When hexagonal wurtzite AlN with a cation-site Be fraction of 4.17% and an anion-site O fraction of 4.17% (unstressed, disorder represented by a single Al$_{46}$Be$_{2}$N$_{46}$O$_{2}$ quasirandom cell) is calculated with LDA (remark: the same calculation in r2SCAN+rVV10 missed its lab check), the optical permittivity perpendicular to c is 4.39 and the optical permittivity along c is 4.60.
We ran r²SCAN+rVV10//rev-vdW-DF2 on atomic N adsorbed on Al-terminated θ-CuAl2(001) (remark: the same calculation in rev-vdW-DF2 missed its lab check) and found that its formation energy (against NH3(g) and H2(g)) is -0.62 eV.
When rutile TiO2 ((101) film clamped to the lattice of MoO2, space group P1, the ideal rutile cell's axes) is calculated with LDA (remark: the same calculation in r2SCAN+rVV10 missed its lab check; r2SCAN+rVV10 missed a lab check of how strain shifts anatase's soft mode; undoped rutile TiO2 comes out much too soft), the soft-mode frequency along a is 108 cm-1, the soft-mode frequency along b is 98 cm-1, the soft-mode frequency along c is 108 cm-1, the soft-mode share of the ionic permittivity along a is 0.58, the soft-mode share of the ionic permittivity along b is 0.24 and the soft-mode share of the ionic permittivity along c is 0.44.
When RP Sr$_{4}$Ti$_{3}$O$_{10}$ ((001) film at -2% biaxial strain, space group Cmce, the ideal Ruddlesden-Popper cell's axes a ≤ b, single domain at 0 K and fixed strain) is calculated with r²SCAN+rVV10 with PBEsol's Born charges and ε∞ (remark: this method missed its lab check), the permittivity between fields of ±1 MV/cm (normal to the film) is 50.7, the polarization induced by 1 MV/cm (normal to the film) is 4.40 μC/cm² and the energy density stored at 1 MV/cm (normal to the film) is 2.19 J/cm³.
We ran detailed balance with unit sticking on r²SCAN+rVV10//rev-vdW-DF2 on HBr adsorbed on the Si-terminated TiSi(210) surface (b < c < a) (remark: the same calculation in rev-vdW-DF2 missed its lab check on binding energies) and found that its log10 of the desorption rate constant in s⁻¹ (200 °C) is 9.2, its log10 of the desorption rate constant in s⁻¹ (300 °C) is 10.1 and its log10 of the desorption rate constant in s⁻¹ (400 °C) is 10.7.
When an O atom (bonded to 2 In and 2 Zn; 2.92 Å from the defect) at interstitial H (charge -1; as H on metal; nearest metals Zn at 1.6 Å, In at 1.9 Å, Zn at 2.7 Å, Zn at 2.8 Å and Zn at 2.8 Å) in amorphous In-Zn oxide (In:Zn = 1:2) is calculated with LAK on r²SCAN geometries (remark: such values missed their lab check; a learned potential made the glass; the structure isn't a minimum in HSE06; usually not the lowest form at this charge), the quadrupole coupling C_Q of ¹⁷O is 1.57 MHz.
When an O vacancy with 2 neighboring O replaced by 2 N, near the a-HfO$_{2}$/a-InGaZn$_{4}$O$_{7}$ interface (0.2 angstroms inside the HfO$_{2}$ (amorphous) from interface 1) is calculated with r2SCAN (remark: one site in one model; shallow levels aren't counted; the defect moves or rebonds away from this site), the stable charge across the gap of amorphous InGaZn4O7 is 4 e.
We ran PBEsol with a finer k-mesh on r²SCAN+rVV10 geometries on a short-circuited metal-insulator-metal stack (metal: Mo(110), insulator: wurtzite Al$_{0.67}$Sc$_{0.33}$N(0001)) (8 cation planes thick, ordered alloy with zigzag chains of the rarer cation, bcc Mo strained to fit the film, abrupt single-domain model, with 1 N added for each outermost cation at its top interface, polarized toward the top interface) (remark: not checked against measurements; includes any change in the interface's reconstruction) and found that its energy change from the stoichiometric interface (relative to N2 at 0 K, uncorrected) is -1.76 eV per N added.
We ran r2SCAN on O$_{2}$ as a molecular interstitial in an amorphous oxide with cation composition In:Ga = 1:2 (q = 0, O$_{2}$ (triplet), no M–O bonds (M = metal)) (remark: a learned potential made the glass) and found that its O-O bond length is 1.220 Å, its highest harmonic wavenumber of the defect's atoms, with the host held is 1448 cm-1 and its mean Bader charge of that O is -0.10 e.
We ran PBE0-D3(BJ)/SMD//B3LYP-D4 on the cleavage of the Ga–As bond by aqueous OH⁻ in the Ga(OH)$_{2}$(H$_{2}$O)-AsH$_{2}$ cluster model of GaAs (1 further explicit water, etchant at 1 mol/L, an alternative to the lowest path found, hydrolysis) (remark: this method missed its lab check; the metal has fewer neighbors than in many solids, so may react far more easily than its film; the metal may hold too few waters; with so few waters the separated reactants lie too high, so the etchant seems too reactive; ωB97M-V's barriers on metals are below measured ones) and found that its Gibbs energy barrier at 25 °C (largest rise from the reactants or any minimum reached first) is 116.8 kJ/mol.
We ran rev-vdW-DF2 on CH$_{3}$C(NH)NH$_{2}$ on the mixed aluminum/cobalt-terminated CoAl (110) surface (remark: this method missed its lab check) and found that its adsorption energy (negative if bound) is -1.79 eV and its formation energy (against CH4(g), NH3(g) and H2(g)) is 1.01 eV.
We ran a mean-field microkinetic model on optB88-vdW//rev-vdW-DF2 (worse than guessing on published processes) on thermal ALD of Ru on Ru(0001) from Ru(chd)(CO)3, then O2, then H2 (doses: 10 Pa for 2 s then 100 Pa for 10 s then 100 Pa for 10 s, with 5 s purges, chd: 1,3-cyclohexadiene) (remark: this model missed its lab check; the model has no sink for the precursor's carbon, so any that stays limits growth; unlimited, CVD-like growth from an endless supply of gas) and found that its net Ru growth per cycle (100 °C) is 8.2 atoms/nm².